MoRu (P-6m2) by rev-vdW-DF2 → softest optical mode frequency at q = 0 (negative if unstable) 133.6 cm-1
TiSnS₄ (P-6m2) by rVV10 → heat of formation -0.72 eV atom⁻¹
ordered W₀.₅Mo₀.₅Co₃ (P-6m2), -1% isotropic strain within the (0001) plane by EAM (force field) → strain-induced change in total energy 2.837 meV per atom, average of the two in-plane principal stresses (tension taken as positive) -3.848 GPa
CuAu-type In₀.₅Ga₀.₅P by PET-MAD-S 1.6 (machine-learned potential) → heat of formation -0.42 eV atom⁻¹